Calculated properties

With r2SCAN, we obtain for an O atom (bonded to 1 In, 1 Ga and 2 Zn at 1.94 to 2.27 Å) in InGaZnO<sub>4</sub> in a low-density amorphous state at 5.53 g/cm³ (melt-quench model no. 4, without defects) (remark: such values missed their lab check; a learned potential made the glass) an electric quadrupole coupling constant C_Q of the O-17 nucleus of -3.95 MHz and an EFG tensor asymmetry of 0.41.